First-principles data

Within CCSD(T) with measured sublimation enthalpies and rev-vdW-DF2's formation energy of the solid, the reaction 13 AlH(CH3)2(g) + TiF4(g) → Al3Ti(s) + 6 Al(CH3)3(g) + 4 Al(CH3)2F(g) + 13/2 H2(g) is found to have a reaction enthalpy at 298 K of -8.10 eV. O interstitial near the amorphous Al2O3/amorphous InGaZn4O7 interface (2.3 Å into the amorphous Al2O3 from interface 2, bonded to 3 Al at charge 0, bonded to 3 Al at charge -2) was studied in hybrid DFT (HSE06) (remark: one site in one model; shallow levels aren't counted; the defect moves or rebonds away from this site), where its preferred charge state for a Fermi level at the valence band top of amorphous InGaZn4O7 equals 0.00 e and its stable defect charge for the Fermi level at the bottom of the conduction band of amorphous InGaZn4O7 equals -2 e. Within ωB97X-D3(BJ), the gas-phase oxidative addition Rh(C2H4)2(acac) + NH3 → RhH(C2H4)2(acac)(NH2) (acac: acetylacetonate) is found to have a ΔS_rxn at 298 K and 1 bar of -134.6 J/(mol K) and a change in zero-point energy on reaction of -0.3 kJ/mol. the intermediate in the aqueous cleavage of the Si-H bond of Si(SiH3)F2-H (a cluster model of silicon) by F⁻ (3 further explicit waters, etchant at 1 mol/L, associative path; at this point: adduct) was studied in B3LYP-D4/C-PCM, where its internuclear distance of the scissile Si–H bond to the leaving group equals 1.506 Å, its Si–O distance to the incoming group equals 2.124 Å and its angle between the newly bound group and the leaving group at the reaction center equals 82 °.